DFT results

Compound, Symmetry, System, Method, Remark, Result, measured
Ir5In, "P-62m, no. 189", -, PET-OMAD-S (machine-learned potential), -, enthalpy of formation 0.13 eV atom⁻¹, -
SrInClBr2, "P2_1/m, no. 11", -, MACE-MPA-0 (machine-learned potential), -, bulk elastic modulus 15 GPa, -
Y4Lu2WO12, "P-1, no. 2", -, DFT-PBEsol, -, polycrystalline transverse sound velocity 3.146 km s⁻¹; ΘD (elastic) 444.1 K, -
ScFeGa5, "P4/mmm, no. 123", -, DFT-r2SCAN, -, wavenumber of the lowest-lying optical phonon at the Brillouin zone centre (negative if imaginary) 96.22 cm^-1, -
CaZnCl4, "I4_1/a, no. 88", -, r2SCAN+D3(BJ)-ATM, doubtful, hole eff. mass (directional harmonic avg.) 1.653 m_e, -
sphalerite-type cadmium telluride, -, -, SCAN, -, hole eff. mass (directional harmonic avg.) 0.181 m_e, hole mass = 0.63 m_e
CdHfN2, I-42d, on the lattice of ZnHfN2, DFT-PBEsol, -, calculated minimum vertical band gap 2.563 eV, -
Ba4BiTe2Br, "I4/mmm, no. 139", in the Sr4BiTe2Br lattice, DFT-PBEsol, without LO-TO splitting, highest Γ-point phonon frequency 144 cm^-1, -
ordered Mg0.25Hg0.75Te0.25Se0.75, "Cm, no. 8", -, PET-OMat-S (machine-learned potential), -, cell volume per atom 31.3 A^3/atom, -
Hg2Ge2N3As, "C2, no. 5", -, PET-OMat-S (machine-learned potential), without LO-TO splitting, highest Γ-point phonon frequency 732 cm^-1, -
MgYIn2O, "P4/mmm, no. 123", -, BEEF-vdW, -, cell volume per atom 23.9 A^3/atom, -
Mg3RuGa3Ge2, P-62m, -, rVV10, -, cell volume per atom 18.3 A^3/atom, -